First-principles data

| Crystal | System | Method | Remark | Reaction enthalpy at 298 K [eV] |
|---|---|---|---|---|
| process that consumes MoBr4(g) and 2 H2(g) and evolves 4 HBr(g) per atom of solid molybdenum deposited | - | ωB97M(2) with measured sublimation enthalpies | the same calculation in ωB97M-V missed its lab check | 0.14 |
| reaction RhCp(CO)2(g) + 1/2 chd(g) → Rh(s) + 1/2 C6H6(g) + CpH(g) + 2 CO(g) | chd: 1,3-cyclohexadiene | ωB97M(2) with measured sublimation enthalpies | the same calculation in ωB97M-V missed its lab check | 0.90 |
| the reaction Ru(PF3)5(g) + 15 CH3CH2OH(g) → Ru(s) + 15 CH3CHO(g) + 5 PH3(g) + 15 HF(g) | - | ωB97M(2) with measured sublimation enthalpies | the same calculation in ωB97M-V missed its lab check | 21.03 |
| reaction 5 MoO2Cl2(g) + 22 SiHCl3(g) → Mo5Si3(s) + 19 SiCl4(g) + H2(g) + 10 H2O(g) | - | ωB97M(2) with measured sublimation enthalpies and rev-vdW-DF2's formation energy of the solid | the same calculation in ωB97M-V missed its lab check | -11.68 |
| 1:3 reaction of gaseous MoO2Br2 and SiH4 yielding one formula unit of solid MoSi2 plus SiBr2(g), 4 H2(g) and 2 H2O(g) | - | ωB97M(2) with measured sublimation enthalpies and rev-vdW-DF2's formation energy of the solid | the same calculation in ωB97M-V missed its lab check | -1.84 |
| reaction Ir(acac)(CO)2(g) → Ir(s) + CH3C(O)CHCCH2(g) + 1/2 CO2(g) + 3/2 CO(g) + 1/2 H2O(g) | acac: acetylacetonate | ωB97M-V with measured sublimation enthalpies | this method missed its lab check | 1.98 |
| reaction of gaseous TiBr4 with 2 SiH4(g) to give solid TiSi2, 2 H2(g) and 4 HBr(g) | - | CCSD(T) with measured sublimation enthalpies and rev-vdW-DF2's formation energy of the solid | - | 2.10 |